First-principles data

With RPBE, we obtain for the ruthenium adatom on the mixed aluminum–ruthenium termination of Os2Al3-type Ru2Al3(112) (lowest-energy termination, no surface reconstruction) (remark: the same calculation in r2SCAN missed its lab check on pure metals' adatoms; a lower path may exist; uses lower magnetic states in which it wasn't relaxed; this ideal face wouldn't be stable in equilibrium) an energy barrier to migration at right angles to [-110] of 1.69 eV and an activation energy Q for diffusion transverse to [-110], formation plus migration, at exact stoichiometry and 300 °C of 2.64 eV.
Calculations on an In atom (bonded to 6 O; 2.57 Å from the defect) at interstitial H (charge -1; as a hydroxyl; nearest metals In at 2.4 Å, Zn at 2.5 Å, In at 2.6 Å, Zn at 2.6 Å and Ga at 3.5 Å) in In-Ga-Zn oxide (amorphous, 1:1:4 metal atomic ratio) with LAK on r2SCAN geometries (remark: such values missed their lab check, which had only other elements; a learned potential made the glass; it may ionize in a larger cell; metals trap two of the electrons, and in HSE06 such forms are almost never as stable as charge +1) yield a C_Q (e²qQ/h) of ¹¹⁵In of 252 MHz.
Calculations on wurtzite Al0.75Sc0.25N with Zn on 6.25% of the cation sites and compensating vacancies on 2.08% of the N sites (stress-free, one quasi-random Al33Sc12Zn3N47 cell, uniform polarization reversal through the layered hexagonal structure) with LDA yield a Psp (half the switching charge along c) of 114.1 μC/cm².
Calculations on CHNHC(ads) → CHNC(ads) + H(ads) on the Ir(111) surface with harmonic transition-state theory on r2SCAN+rVV10//rev-vdW-DF2 (remark: the same calculation in rev-vdW-DF2 missed its lab check on barriers) yield a log10 of the forward rate constant in s⁻¹ at 200 °C of 0.4, a log10 of the forward rate constant in s⁻¹ at 300 °C of 2.6, a log10 of the forward rate constant in s⁻¹ at 400 °C of 4.2 and a log10 of the site-normalized backward rate constant in s⁻¹ at unit coverages, 300 °C of 2.7.
Calculations on wurtzite AlN alloyed with Gd at 33.3% of the cation sites ((0001) film, in-plane biaxial strain -2%, a single quasi-random Al32Gd16N48 configuration) with r2SCAN+rVV10 yield a mass per unit volume of 5.625 g/cm3, an effective polar phonon frequency normal to the c axis of 530 cm⁻¹ and an effective polar phonon frequency (∥ c) of 476 cm⁻¹.
Calculations on a freestanding (001) thin film (t = 1.7 nm) of titanium silicide (TiSi2) (Fddd) (axes chosen so that a < b < c, 8-atomic-layer slab, ordered oxygen overlayer on the upper surface, coverage 5.1 atoms nm⁻², 300 K, current in the [1-10] direction) with r²SCAN (remark: not checked against measurements) yield a ballistic conductance per unit width at E − EF = -0.2 eV of 11.1 G₀/nm, a ballistic conductance per unit width at E − EF = -0.1 eV of 10.3 G₀/nm, a ballistic conductance per unit width at E − EF = +0.1 eV of 9.49 G₀/nm and a ballistic conductance per unit width at E − EF = +0.2 eV of 9.77 G₀/nm.
With RPBE//rev-vdW-DF2, we obtain for the reaction Me-amd* → CH3NC(CH3)NCH2* + H* on Al/Ni-terminated NiAl(110) (Me-amd: N,N'-dimethylacetamidinate) an activation energy from the adsorbed reactant of 1.40 eV.
Calculations on wurtzite Al0.67Sc0.33N alloyed with B at 8.33% of the cation sites ((0001) film, -1% biaxial strain, one Al28Sc16B4N48 SQS, lowest-barrier unconstrained switching path found, 48 f.u.) with r2SCAN+rVV10 yield a VTS per cation of 22.61 Å^3, a c/a ratio at the saddle point of 1.574 and a computed bandgap (at the transition state) of 2.95 eV.
Calculations on the reaction Mo(NH2)(CO)* → Mo(CO)* + NH2* on Mo/N-terminated β-Mo2N(001) with r2SCAN+rVV10//rev-vdW-DF2 (remark: this method puts whole depositions too far uphill) yield a surface reaction energy ΔE, each adsorbate in its own cell of 0.78 eV.
With r2SCAN+rVV10, we obtain for ClF3 on the 2×1 reconstructed Si(100) surface terminated by one Cl per dimer atom (non-dissociative adsorption, θ = 0.85 nm⁻²) (remark: at best metastable, as a reacted form is lower in r2SCAN+rVV10) a net Bader charge of the adsorbate of -0.01 e and a vacuum level shift upon adsorption of 0.05 eV.
Calculations on rock-salt NbC (Fm-3m) ((001) top surface, current along [110], single crystal with fully diffuse surfaces) with r2SCAN + a Boltzmann size-effect model (remark: not checked against measurements; its bulk resistivity comes from a calculation that missed its lab check) yield a resistivity at 295 K for a film thickness of 5 nm of 28.7 μΩ cm, a resistivity at 295 K for a film thickness of 10 nm of 26.6 μΩ cm and a resistivity at 295 K for a film thickness of 20 nm of 25.6 μΩ cm.
With LAK on r2SCAN geometries, we obtain for an O atom (bonded to 2 In and 1 Ga; 3.15 Å from the defect) at interstitial H (charge -1; as H on metal; nearest metals In at 1.9 Å, In at 1.9 Å, In at 2.8 Å, In at 3.0 Å and In at 3.3 Å) in amorphous In-Ga mixed oxide with a molar In-to-Ga ratio of 2:1 (remark: such values missed their lab check; a learned potential made the glass; usually not the lowest form at this charge; includes a lasting rearrangement of the glass) an electric quadrupole coupling constant C_Q of the O-17 nucleus of 4.84 MHz.
Calculations on the initial uptake of dichlorobis(cyclopentadienyl)hafnium after the inhibitor acetic acid (100 Pa; a full layer wherever it stays) on clean W(110) vs. amorphous SiO2 with 4.1 OH/nm² (precursor partial pressure 10 Pa) with transition-state theory on optB88-vdW//r2SCAN+rVV10 (no better than guessing on published processes) (remark: r2SCAN+rVV10 missed its lab check on sticking probabilities; first steps on ideal surfaces, not a film's selectivity; one patch of a glass that a learned potential made; the limits are for a further step that takes 1 s or no time; the reference surface relaxed to a lower form; the slab has a lower form; this approach missed its lab check on selectivity; uptake on SiO2 is rough; uptake on W(110) may be too low) yield a lower bound on the base-10 logarithm of the uptake rate on W(110) relative to SiO2 at 150 °C of -44.1 and an upper limit of log10 of the uptake rate on W(110) over that on SiO2 at 150 °C of -38.2.
With HISS, we obtain for O vacancy near the amorphous SiO2/amorphous InGaZnO4 interface (within non-crystalline InGaZnO4, 3.3 Å from interface no. 1) (remark: one site in one model; one charge is only metastable; the glass itself may hold the carrier; includes a wider rearrangement of the stack; a lower structure may be missing; the same calculation in HSE06 missed its lab check) a (+2/+1) charge transition level above the VBM of amorphous InGaZnO4 of 3.78 eV.
With r2SCAN+rVV10, we obtain for the anatase modification of TiO2 ((001) epilayer, biaxial strain -2%, SG I41/amd, parent anatase axes, a ≤ b) (remark: not checked against measurements) an a-axis length of 3.699 Å, a lattice constant b of 3.699 Å, a c lattice parameter of 9.834 Å and a formula-unit volume of 33.64 Å^3.
With r²SCAN, we obtain for the 99 O atoms in In-Ga-Zn oxide (amorphous, 2:1:1 metal atomic ratio) (melt-quench model no. 5, without defects) (remark: not checked against measurements; a learned potential made the glass) an initial-state O 1s core-electron binding energy (CEBE) relative to the mean of all O atoms, averaged across the 16 with bonds to 2 In and 1 Ga of -0.11 eV, an initial-state ⟨ΔEB⟩ for O 1s (7 sites coordinated by 2 In, 1 Ga and 1 Zn, relative to ⟨EB⟩ of all O sites) of 0.11 eV, an initial-state O 1s core-electron binding energy (CEBE) relative to the mean of all O atoms, averaged across the 4 with bonds to 2 In and 1 Zn of -0.31 eV, an initial-state O 1s core-electron binding energy (CEBE) relative to the mean of all O atoms, averaged across the 11 with bonds to 2 In and 2 Zn of 0.20 eV, a mean initial-state 1s binding energy of the 7 O atoms bound to 3 In minus that of all O atoms of -0.46 eV and an initial-state O 1s core-electron binding energy (CEBE) relative to the mean of all O atoms, averaged across the 6 with bonds to 3 In and 1 Ga of 0.30 eV.
Calculations on the initial uptake of bis(ethylcyclopentadienyl)ruthenium after the inhibitor thiophene (100 Pa; a layer with a one-molecule gap in each cell wherever it stays) on bare Ru(0001) vs. methylated a-SiO2 as a SiOCH model (2.8 nm⁻² Si-CH3, 1.4 nm⁻² OH) (precursor partial pressure 10 Pa) with transition-state theory on optB88-vdW//r2SCAN+rVV10 (no better than guessing on published processes) (remark: r2SCAN+rVV10 missed its lab check on sticking probabilities; first steps on ideal surfaces, not a film's selectivity; one patch of a glass that a learned potential made; the limits are for a further step that takes 1 s or no time; the slab may have a lower form; this approach missed its lab check on selectivity; uptake on Ru(0001) may be too high; uptake on SiOCH may be too high) yield a lower bound on the base-10 logarithm of the uptake rate on Ru(0001) relative to SiOCH at 150 °C of 14.3 and an upper limit of log10 of the uptake rate on Ru(0001) over that on SiOCH at 150 °C of 18.0.
Calculations on the O atom (of those within 4 Å) whose 1s level changes most at an O vacancy holding one H (charge +1) in amorphous In-Ga-Zn oxide (In:Ga:Zn = 1:1:2) with HSE06 ΔSCF on r2SCAN geometries (remark: not checked against measurements; a learned potential made the glass; some sites include a lasting rearrangement of the glass) yield an O 1s binding energy shift scatter (1σ, 17 sites) of 0.45 eV.
Calculations on SiClI3 adsorbed on Ni-terminated δ-Ni2Si(100) (axes b < a < c) with optB88-vdW//rev-vdW-DF2 (remark: the same calculation in rev-vdW-DF2 missed its lab check; some starts fell apart, so it may be short-lived) yield an adsorption energy (negative values indicate binding) of -1.93 eV and a formation energy (gas-phase reference states: HCl, SiH4, HI, H2) of -4.77 eV.
With r²SCAN, we obtain for interstitial N at the metastable form of the coincidence interface of NiAl(110) with N-terminated wurtzite AlN(000-1) (area per solute 0.93 nm², supercell with 8:11 surface cells, rotation angle 12.4°, in-plane strains in AlN of 3.7% and -2.7%) (remark: not checked against measurements; an idealized interface, with no sites tried inside the AlN; the clean interface may be only metastable; the conductor would break within itself first; the fracture surfaces are metastable; includes a transfer of charge that parted faces wouldn't have) a free-surface segregation energy from an interstitial site in bulk NiAl (negative if bound), solute on the AlN fracture surface of -1.54 eV.
Calculations on the etch step (*N)2SiF2 + FNO(g) → (*N)SiF3 + *N(NO) (FNO breaking the Si-N back bond; once the site has reacted with 1 HF) on Si3N4 (amorphous, surface F: 4.3 nm⁻², surface NH: 4.3 nm⁻²) (Si center, neighbors before reaction F (1.58 Å), F (1.58 Å), N (1.72 Å) and N (1.74 Å), scission of the 1.72 Å bond, 1.16 nm² cell) with transition-state theory on r2SCAN+rVV10 (remark: this method missed its lab check on barriers; a lower path may exist; its edge-sharing tetrahedra may be unusually reactive; one patch of a glass that a learned potential made; one site of one small amorphous model; the surface is metastable, as it has a lower form) yield a log₁₀[r(1 Torr, 25 °C)/s⁻¹] for reaction from the gas phase (r per free site) of -3.3, a log₁₀[r(1 Torr, 250 °C)/s⁻¹] for reaction from the gas phase (r per free site) of -1.4, a log₁₀[r(1 Torr, 600 °C)/s⁻¹] for reaction from the gas phase (r per free site) of -0.1, a log10 k (k in s⁻¹, reaction from the adsorbed state, 25 °C) of -0.3, a log10 k (k in s⁻¹, reaction from the adsorbed state, 250 °C) of 4.7 and a log10 k (k in s⁻¹, reaction from the adsorbed state, 600 °C) of 7.3.
Calculations on wurtzite ZnO co-doped with Li (25% of cation sites) and Sc (25% of cation sites) (σ = 0, single SQS configuration, Zn24Li12Sc12O48) with HSE (remark: not checked against measurements) yield an ε11^S (static, ⊥ c) of 8.77 and a static dielectric tensor component ε33 at fixed strain of 15.41.
Calculations on the reaction NiCp(NO)* → Ni(Cp)* + NO* on Ni(111) with RPBE//rev-vdW-DF2 (remark: this method puts whole depositions too far uphill) yield a surface reaction energy ΔE, each adsorbate in its own cell of -0.53 eV.
Calculations on Sr10Al4Si6O (Immm) (r2SCAN-optimized geometry with lattice parameters a < b < c) with r2SCAN with spin–orbit coupling yield a resistivity–mean free path product for transport along a, constant-λ approximation of 40.1 ×10⁻¹⁶ Ω m², a ρ₀λ product along b (constant mean free path approximation) of 1550 ×10⁻¹⁶ Ω m², a (ρ₀λ)_c, constant mean free path of 1190 ×10⁻¹⁶ Ω m² and a ρλ product (constant mean free path, from the direction-averaged conductivity) of 113 ×10⁻¹⁶ Ω m².